Computed values

orthorhombic Na$_2$MgTe$_2$ in Ibam, #72
functional: HSE06
calculated least direct gap: 2.96 eV
calculated band gap with spin-orbit coupling: 2.74 eV
calculated least direct gap with spin-orbit coupling: 2.74 eV

monoclinic Sr$_2$Pd$_6$GeSb in C2/m, #12
functional: r2SCAN
states at the Fermi level: 0.42 per eV per atom

triclinic Mn(PF$_6$)$_2$ in P$\bar{1}$, #2
functional: r2SCAN+U+rVV10
energy of formation: -2.8 eV/atom

Sr2Pd5P2 in P4/mmm
functional: r2SCAN
mean Bader basin volume (Sr): 15.8 Å³
mean Bader basin volume (Pd): 19.3 Å³
mean Bader basin volume (P): 16.7 Å³

KCe2S4 in Fd-3m
functional: r2SCAN+rVV10
energy of formation: -2.0 eV/atom

orthorhombic AsPO$_5$ in P2$_1$2$_1$2$_1$, #19
functional: r2SCAN + spin-orbit coupling
r2SCAN gap with the coupling: 3.26 eV

YScCSe in P-3m1
functional: r2SCAN
states at the Fermi level: 0.020 per eV per atom

CsLiCuBr4 in P-1
functional: HSE06
sizes of the largest moments within atomic spheres (Cu): 0.58 μB

rhombohedral Y$_2$AsS in R$\bar{3}$m, #166
functional: r2SCAN
field gradient Vzz (Y): 0.53 ×10²¹ V/m²
field gradient's asymmetry (Y): 0.00
field gradient Vzz (As): 1.62 ×10²¹ V/m²
field gradient's asymmetry (As): 0.00
quadrupole coupling size (As): 12.2 MHz
highest NQR line (As): 6.09 MHz

monoclinic C$_8$H$_{14}$ in P2$_1$/c, #14
functional: r2SCAN+rVV10 shifted to the HSE06 gap
onset of direct absorption at 1 per μm: 6.02 eV
calculated onset above band gap: 0.18 eV
onset of direct absorption at 10 per μm: 6.03 eV
direct absorption at 589 nm: 0.00 per μm
efficiency of an ideal solar cell 0.5 μm thick by direct absorption: 0.0 %

tetragonal Au$_6$GaBi in P4/mmm, #123
functional: HSE06
calculated band gap with spin-orbit coupling: 0.00 eV

tetragonal YTa$_2$Ru$_3$ in P4/mmm, #123
functional: r2SCAN
electrons per atom (filled shells, Y 4d): 2.1
band centre from the Fermi level (filled shells, Y 4d): -2.16 eV
electrons per atom (filled shells, Ta 5d): 3.7
band centre from the Fermi level (filled shells, Ta 5d): -3.64 eV
electrons per atom (filled shells, Ru 4d): 7.3
band centre from the Fermi level (filled shells, Ru 4d): -3.07 eV